hexagonal Mo2NiRu3 in #187, sheared by +4.5% between the [11-20] and [1-100] axes
functional: GGA-PBEsol
remark: without LO-TO splitting
highest phonon wavenumber at q = 0 (without LO–TO splitting): 251 cm^-1

tetragonal GaPd2SrZn in #119
functional: HSE
density of states N(E) averaged over approximately EF ± 0.2 eV: 0.355 states/eV per atom

Cs2CaThSe4 in P2/m
functional: TASK
orientationally averaged effective hole mass (harmonic average): 1.060 mₑ

monoclinic CoIr3Pt8 in #12
functional: MACE-MPA-0 (machine-learned potential)
E_f: 0.04 eV per atom

rhombohedral Fe2O6SbSc in #146, cell parameters taken from ScSbNi2O6
functional: GGA-PBEsol
density of states N(E) averaged over approximately EF ± 0.2 eV: 0.567 states/eV per atom
spin polarization near the Fermi level: -99.97 %
largest on-site spin moment: 3.451 μ_B

cubic Ba2CdH6 in #225
functional: HSE
calculated lowest direct band-gap energy E_dir: 2.519 eV

tetragonal ordered YSc0.5In0.5N2 in #99, biaxially strained by -2% in the (001) plane
functional: PET-MAD-S 1.6 (machine-learned potential)
ΔE vs. the undeformed cell: 11.78 meV per atom
mean in-plane stress σ∥ (positive = tensile): -7.265 GPa

TaPt3 in Pm-3m, on the lattice of TaRu3
functional: BLYP
calculated energy gap: 0.00 eV

tetragonal ordered Si0.1Ge0.9 in #119, -0.8% strain applied along the [110] axis
functional: HSE
lattice parameter along the a axis: 3.990 Å
lattice constant c: 28.34 Å
density: 5.019 g/cc
mean nearest-neighbor separation: 2.443 Å
minimum distance from Ge to its nearest neighbors: 2.419 Å
longest Ge bond length in the first coordination shell: 2.456 Å

trigonal Hg2S3Se3Zn4 in #156, +2% strain applied along the [0001] axis
functional: GGA-PBEsol
ΔE vs. the undeformed cell: 2.626 meV per atom
longitudinal stress in uniaxial tension (+) or compression (−): 1.874 GPa

monoclinic MgNaO2Rb in #15
functional: r²SCAN
minimum distance from Mg to its nearest neighbors: 1.981 Å
longest Mg bond length in the first coordination shell: 2.009 Å

MnPt5 in P2/m
functional: AM05
density of states N(E) averaged over approximately EF ± 0.4 eV: 1.012 states/eV per atom
spin polarization near the Fermi level: 21.91 %
largest on-site spin moment: 3.742 μ_B

Ga4N3As in P3m1, +1.5% biaxial strain in the (10-10) plane
functional: HSE12
calculated energy gap: 0.00 eV

cubic AgCu4Sn in #216
functional: TM
volume per atom: 13.8 Å³/atom

trigonal Cd3Hg3Se5Te in #156, biaxially strained by -0.5% in the (10-10) plane
functional: PET-OMat-S (machine-learned potential)
volume per atom: 31.2 Å³/atom

monoclinic B4N3P in #8
functional: B1WC
calculated lowest direct band-gap energy E_dir: 1.968 eV